{"formula": "TiWTa2", "sg": "Fm-3m", "case": "same cell size and shape as Ta2WRu", "xc": "rSCAN", "DOS within ~0.2 eV of EF [states/eV per atom]": 1.335}
{"formula": "LiAuCa", "sg": "Imm2", "xc": "LAK", "DOS within ~0.2 eV of EF [states/eV per atom]": 0.439}
{"formula": "AlGeTe2", "sg": "R-3m", "xc": "WC+SOC", "DOS within ~0.2 eV of EF [states/eV per atom]": 0.354, "⟨vF⟩ [10⁵ m/s]": 7.707}
{"formula": "Co2Mo", "sg": "Immm", "xc": "AM05", "DOS within ~0.2 eV of EF [states/eV per atom]": 1.314, "⟨vF⟩ [10⁵ m/s]": 2.748, "spin polarization around the Fermi energy [%]": -31.49, "largest local magnetic moment (spin contribution) [Bohr magnetons]": 0.509}